Q: What does PET-OMat-S (machine-learned potential) give for Nb2Ge3 (space group I4/mmm)?
A: The lowest optical phonon at the zone centre (negative if imaginary) is 97.37 cm⁻¹.

Task: estimate the HSE12 result for Ge4C (space group R3m).
Answer: volume 18.2 Å³/atom

Q: What does DFT-r2SCAN give for MoZn2Al (space group P4/mmm) (+4.5% shear strain between [100] and [001])?
A: The calculated band gap is 0.00 eV.

Task: estimate the vdW-DF3-opt2 result for zinc blende gallium antimonide (space group F-43m).
Answer: volume 29.1 Å³/atom

Task: estimate the DFT-PBEsol result for YSi2Ge2 (space group P-3m1).
Answer: lowest optical phonon at the zone centre (negative if imaginary) 107.7 cm⁻¹

Q: What does PBEsol+D3(BJ) give for In2C (space group P63/mmc)?
A: The calculated band gap is 0.00 eV.

Q: What does DFT (LDA) give for Ga2AlAs2Sb5 (space group R3m)?
A: The density of states within about 0.2 eV of the Fermi level is 0.150 states/eV per atom.

Q: What does DFT-HSE06 give for Mg2B (space group P-3m1)?
A: The lowest optical phonon at the zone centre (negative if imaginary) is 78.84 cm⁻¹.

Q: What does DFT-HSE06 give for SrRhSn (space group P4/nmm)?
A: The density of states within about 0.2 eV of the Fermi level is 0.498 states/eV per atom, the shear modulus (Hill average) is 31.91 GPa, the Young's modulus (Hill average) is 79.66 GPa, the elastic constant C11 is 116.0 GPa, the elastic constant C12 is 44.58 GPa and the elastic constant C13 is 30.31 GPa.

Task: estimate the HISS result for LaSc2NSe2 (space group P-3m1).
Answer: density of states within about 0.2 eV of the Fermi level 0.292 states/eV per atom

Task: estimate the optPBE-vdW result for SrAu2Si2 (space group I4/mmm) (same cell size and shape as LaAu2Si2).
Answer: density of states within about 0.2 eV of the Fermi level 0.298 states/eV per atom

Q: What does DFT-PBEsol give for CrNi2Ag (space group P4/mmm) (at 2.5 GPa)?
A: The density of states within about 0.2 eV of the Fermi level is 0.861 states/eV per atom and the mean Fermi velocity is 3.404 10⁵ m/s.